Calculated properties

Crystal, Space group, Case, Method, Remark, Smallest-magnitude principal value of the ¹³C hyperfine tensor [MHz], A(¹³C) principal value (second largest in magnitude) [MHz], ¹³C hyperfine principal value A_zz (largest in magnitude) [MHz], Core polarisation term of the ¹³C isotropic HFCC [MHz]
4H-SiC, P63mc, "Ga on Si's site, 4H polytype, charge 0, spin 1/2, on the hexagonal site of Si, about C1 symmetry, nucleus: C with 4 Si at 1.89 to 1.91 Å, 2.98 Å from the atom with the most spin", DFT-HSE06, -, -1.61, -1.71, 26.3, -10.7
low quartz (SiO₂), -, "pair made of a C dopant on an O site and a C dopant on an O site, charge +1, spin 1/2, about C1 symmetry, nucleus: C with 1 C at 1.30 Å and 2 Si at 1.87 Å, part of the defect and with the most spin", DFT-HSE06, this charge is never the stable one, -30.5, -31.0, 73.1, -38.4
alpha-Al₂O₃, R3̄c, "C interstitial, charge +1, spin 1/2, about C1 symmetry, nucleus: C with 2 O at 1.37 to 1.45 Å and 1 Al at 1.86 Å, part of the defect and with the most spin", DFT-HSE06, this charge is never the stable one, 63.1, 68.9, 328, -97.8
diamond (C), -, "O–vacancy pair, charge -1, spin 3/2, about Cs symmetry, nucleus: C with 3 C at 1.48 Å, with the most spin", DFT-HSE06, the ground state is unsure, 35.5, 35.8, 113, -30.6
zincblende SiGe, -, "C interstitial, an ordered alloy, charge -1, spin 1/2, about Cs symmetry, nucleus: C with 2 Si at 1.78 Å and 1 Ge at 1.88 Å, part of the defect, 1.88 Å from the atom with the most spin", DFT-HSE06, "rough, as it's sensitive to the k-mesh", 0.13, 0.43, 7.60, -1.30